[anisotropic Eliashberg theory in r2SCAN] ZrNbC (P4/nmm), spin-orbit: if heavy: anisotropic Eliashberg T_c (r2SCAN, with any spin-orbit correction) = 11.1 K
[anisotropic Eliashberg theory in r2SCAN] Ni₃PdCd₂Ga₂ (P4/mmm), spin-orbit: if heavy: anisotropic Eliashberg T_c (r2SCAN, with any spin-orbit correction) = 0.4 K
[anisotropic Eliashberg theory in r2SCAN] Y₃NS (C2/m), spin-orbit: if heavy: anisotropic Eliashberg T_c (r2SCAN, with any spin-orbit correction) = 0.0 K
[anisotropic Eliashberg theory in r2SCAN] ZrTi₃N₃ (C2/m): anisotropic Eliashberg T_c (r2SCAN, with any spin-orbit correction) = 1.8 K
[anisotropic Eliashberg theory in r2SCAN] Pd₄Si (Cmmm): anisotropic Eliashberg T_c (r2SCAN, with any spin-orbit correction) = 0.0 K
[anisotropic Eliashberg theory in r2SCAN] Cu₄Ge (I4/m): anisotropic Eliashberg T_c (r2SCAN, with any spin-orbit correction) = 0.0 K
[anisotropic Eliashberg theory in r2SCAN] Pd₂B (Pnnm), spin-orbit: if heavy: anisotropic Eliashberg T_c (r2SCAN, with any spin-orbit correction) = 0.0 K
[anisotropic Eliashberg theory in r2SCAN] RbNiN2 (P4/mmm), spin-orbit: if heavy: anisotropic Eliashberg T_c (r2SCAN, with any spin-orbit correction) = 0.0 K
[anisotropic Eliashberg theory in r2SCAN] CuSe2 (Pa-3): anisotropic Eliashberg T_c (r2SCAN, with any spin-orbit correction) = 2.1 K
[anisotropic Eliashberg theory in r2SCAN] TiNb₂B (Pmmn), spin-orbit: if heavy: anisotropic Eliashberg T_c (r2SCAN, with any spin-orbit correction) = 10.7 K
[anisotropic Eliashberg theory in r2SCAN] ScNb₂MoC₃H (R3m), spin-orbit: if heavy: anisotropic Eliashberg T_c (r2SCAN, with any spin-orbit correction) = 7.7 K
[anisotropic Eliashberg theory in r2SCAN] Sc₃AlO (Pm-3m), spin-orbit: if heavy: anisotropic Eliashberg T_c (r2SCAN, with any spin-orbit correction) = 0.8 K
[anisotropic Eliashberg theory in r2SCAN] ScBe₂B (Cmcm), spin-orbit: if heavy: anisotropic Eliashberg T_c (r2SCAN, with any spin-orbit correction) = 2.4 K
[anisotropic Eliashberg theory in r2SCAN] In₃O (P-3m1), spin-orbit: if heavy: anisotropic Eliashberg T_c (r2SCAN, with any spin-orbit correction) = 6.2 K
[anisotropic Eliashberg theory in r2SCAN] Y2BC (C2/m), spin-orbit: if heavy: anisotropic Eliashberg T_c (r2SCAN, with any spin-orbit correction) = 0.3 K
[anisotropic Eliashberg theory in r2SCAN] Y₂ZrBeB₅ (P-6m2), spin-orbit: if heavy: anisotropic Eliashberg T_c (r2SCAN, with any spin-orbit correction) = 4.4 K
[anisotropic Eliashberg theory in r2SCAN] Nb₂SiC (P6₃/mmc), spin-orbit: if heavy: anisotropic Eliashberg T_c (r2SCAN, with any spin-orbit correction) = 0.3 K
[anisotropic Eliashberg theory in r2SCAN] Ti₃NbN₄ (P-3m1): anisotropic Eliashberg T_c (r2SCAN, with any spin-orbit correction) = 3.8 K
[anisotropic Eliashberg theory in r2SCAN] Ca₆Mg₂O (Fm-3m): anisotropic Eliashberg T_c (r2SCAN, with any spin-orbit correction) = 0.0 K
[anisotropic Eliashberg theory in r2SCAN] ScNb₅Cu₃ (P4/nmm), spin-orbit: if heavy: anisotropic Eliashberg T_c (r2SCAN, with any spin-orbit correction) = 9.0 K
[anisotropic Eliashberg theory in r2SCAN] CoNi3P8 (R-3), spin-orbit: if heavy: anisotropic Eliashberg T_c (r2SCAN, with any spin-orbit correction) = 2.4 K
[anisotropic Eliashberg theory in r2SCAN] γ-Nb₄N₃ (I4/mmm): anisotropic Eliashberg T_c (r2SCAN, with any spin-orbit correction) = 14.7 K
[anisotropic Eliashberg theory in r2SCAN] rhombohedral Ni₃C: anisotropic Eliashberg T_c (r2SCAN, with any spin-orbit correction) = 0.2 K
[anisotropic Eliashberg theory in r2SCAN] Ca3YCuSi7 (P-6m2), spin-orbit: if heavy: anisotropic Eliashberg T_c (r2SCAN, with any spin-orbit correction) = 5.3 K
[anisotropic Eliashberg theory in r2SCAN] YSc₇O₇ (F-43m), spin-orbit: if heavy: anisotropic Eliashberg T_c (r2SCAN, with any spin-orbit correction) = 16.2 K
[anisotropic Eliashberg theory in r2SCAN] V₆RhGa (Pm-3), spin-orbit: if heavy: anisotropic Eliashberg T_c (r2SCAN, with any spin-orbit correction) = 8.1 K
[anisotropic Eliashberg theory in r2SCAN] V2MoSi (P42/mmc), spin-orbit: if heavy: anisotropic Eliashberg T_c (r2SCAN, with any spin-orbit correction) = 1.0 K
[anisotropic Eliashberg theory in r2SCAN] ScMo₂C₂H (P-3m1), spin-orbit: if heavy: anisotropic Eliashberg T_c (r2SCAN, with any spin-orbit correction) = 12.5 K
[anisotropic Eliashberg theory in r2SCAN] PS2 (P-3m1), spin-orbit: if heavy: anisotropic Eliashberg T_c (r2SCAN, with any spin-orbit correction) = 14.2 K
[anisotropic Eliashberg theory in r2SCAN] ZrNb₃N₃ (Pm-3m), spin-orbit: if heavy: anisotropic Eliashberg T_c (r2SCAN, with any spin-orbit correction) = 10.8 K
[anisotropic Eliashberg theory in r2SCAN] Ti₆Nb₂CN₇ (R-3m), spin-orbit: if heavy: anisotropic Eliashberg T_c (r2SCAN, with any spin-orbit correction) = 17.2 K
[anisotropic Eliashberg theory in r2SCAN] NbBe₂C₂ (P6₃/mmc), spin-orbit: if heavy: anisotropic Eliashberg T_c (r2SCAN, with any spin-orbit correction) = 27.8 K